First-principles data

## La6PtSn2 (P-62m), (10-10) surface, ending in La over Sn and La
r2SCAN meta-GGA results
tensile surface stress τ averaged over in-plane directions: 0.2 N/m

## chalcopyrite InGaSb2 (101) surface, half a layer of Sb termination above Ga
r²SCAN+rVV10 results
tensile surface stress τ averaged over in-plane directions: 1.3 N/m

## SrPdP (10-12) surface (P63/mmc), PdP termination above 2 Sr
r2SCAN meta-GGA results
tensile surface stress τ averaged over in-plane directions: 0.4 N/m

## Mn2AlC (10-10) surface (P63/mmc), Al (out of Mn2Al) termination above 2 Mn (out of Mn2Al) and 2 C
r2SCAN meta-GGA results
tensile surface stress τ averaged over in-plane directions: 1.2 N/m

## Co3ZnC (Pm-3m), (110) surface, ending in half a plane of Co over CoZnC
r2SCAN meta-GGA results
tensile surface stress τ averaged over in-plane directions: 0.5 N/m

## mazorite (Ba3(PO4)2), (0001) slab, Ba termination above 3 O
r2SCAN meta-GGA results
tensile surface stress τ averaged over in-plane directions: 0.2 N/m

## Ba3Al2As4 (001) surface (Pnma), Ba termination above As
r²SCAN+rVV10 results
tensile surface stress τ averaged over in-plane directions: 0.5 N/m

## HoMnSi (Pnma), (101) surface, ending in HoSi over Ho
r2SCAN meta-GGA results
tensile surface stress τ averaged over in-plane directions: 0.8 N/m

## MgRh3Al2 (101) surface (P4/mmm), RhAl termination above MgRh
r2SCAN meta-GGA results
tensile surface stress τ averaged over in-plane directions: 1.2 N/m

## LuNi4Cd (110) surface (F-43m), half a layer of Ni termination above LuNi2Cd
r2SCAN meta-GGA results
tensile surface stress τ averaged over in-plane directions: 1.6 N/m

## Sr2Sb (103) surface (I4/mmm), half a layer of Sr termination above Sr and Sb
r²SCAN+rVV10 results
tensile surface stress τ averaged over in-plane directions: 0.6 N/m

## GdB2 (P6/mmm), (10-10) surface, ending in half a plane of Gd over B
r2SCAN meta-GGA results
tensile surface stress τ averaged over in-plane directions: 1.8 N/m

## Cr5Se8 (100) surface (C2/m), half a layer of Cr termination above Se
r2SCAN meta-GGA results
tensile surface stress τ averaged over in-plane directions: 0.0 N/m

## LuGa2 (001) surface (Imma), Lu termination above 2 Ga
r2SCAN meta-GGA results
tensile surface stress τ averaged over in-plane directions: 0.8 N/m

## NdIrSi (P213), (110) surface, ending in half a plane of Nd over NdIrSi
r2SCAN meta-GGA results
tensile surface stress τ averaged over in-plane directions: 1.1 N/m

## La3FeAlS7 (11-20) surface (P63), La termination above La
r2SCAN meta-GGA results
tensile surface stress τ averaged over in-plane directions: 0.3 N/m